Simulation summary

lapieite (CuNiSbS3), temperature: 600, carriers: electrons, doping: 19 by strained cells' stresses (r²SCAN+rVV10) => longitudinal elastic constant c_l (input to AMSET) 99 GPa
V8N (space group P42/mnm) by r²SCAN => rigidity modulus 67 GPa, Young modulus 183 GPa
Sr9Bi3N2 (space group P-3m1) by r²SCAN+rVV10 => E_p,mid/E_p,max of the three principal plasma energies 1, fraction of incident solar radiation absorbed by a flat surface 69 %, T_vis (daylight, 200 nm thick film) 12 %, LSPR quality factor −ε′/ε″ (λ = 555 nm) 0.00, reflectance (555 nm) 27 %, reflectance contrast between polarisations at 555 nm 0 points
Zr3WN6 (space group Cmc21) by r²SCAN+rVV10 => atomic volume 12.4 Å3/atom